- CoCuIn3 in P3m1: DFT-r2SCAN E_f 0.00 eV atom⁻¹
- Ta2W4Mo in R-3m, ε = +1.6% along [0001], all other strain components zero: EAM (force field) (remark: without LO-TO splitting) highest Γ-point phonon frequency 213 cm-1
- Zr2ZnGa5 in Cmmm: PET-MAD-S 1.6 (machine-learned potential) (remark: without LO-TO splitting) highest Γ-point phonon frequency 258 cm-1
- YScTa in I4mm: DFT-HSE06 mean density of states in a window of roughly ±0.2 eV centred on E_F 0.748 states/eV per atom, mean magnitude of the group velocity on the Fermi surface 3.480 10⁵ m/s
- WRh4Al3 in P4/mmm: DFT-PBEsol second-order elastic constant C33 344.2 GPa, second-order elastic constant C44 151.7 GPa, Poisson's ratio (Voigt–Reuss–Hill average) 0.270, longitudinal acoustic velocity (polycrystalline average) 6.266 km s⁻¹, transverse sound velocity v_t of the polycrystalline aggregate 3.519 km s⁻¹, Debye characteristic temperature from elastic data 490.5 K
- RbGaH4 in F-43m: DFT (LDA) calculated E_g (direct) 4.668 eV
- Ba2LaNdN2 in P4mm: DFT-HSE06 net magnetic moment μ 0.50 μB/atom
- BaZnGa2Al in I-4m2: DFT (LDA) mean density of states in a window of roughly ±0.2 eV centred on E_F 0.319 states/eV per atom